Computed values

transition-state theory on r2SCAN+rVV10 (no better than guessing on published processes) run on bare W(110) versus amorphous Si3N4 with 4.3 NH2 and 4.3 NH per nm², initial uptake of MoCl5 after the inhibitor benzenethiol (100 Pa; a full layer wherever it stays), precursor at 10 Pa (remark: this method missed its lab check on sticking probabilities; first steps on ideal surfaces, not a film's selectivity; one patch of a glass that a learned potential made; the slab has a lower form; this approach missed its lab check on selectivity; uptake on Si3N4 may be too high; uptake on W(110) is rough) finished: log10 of the uptake rate on W(110) over that on Si3N4 (250 °C) = 0.0